Computed values

Formula; Symmetry; Functional; Result
HfTa5C6; P-3m1, No. 164; r²SCAN; "lattice constant a 3.175 Å; lattice constant c 15.54 Å"
YbCo2Si2; Fmmm; PBEsol; "lattice constant a 5.383 Å; lattice constant b 5.382 Å; lattice constant c 9.686 Å; density 8.216 g/cm³; mean distance to the nearest neighbour 2.384 Å; mean distance from Co to its 4 nearest neighbours 2.239 Å"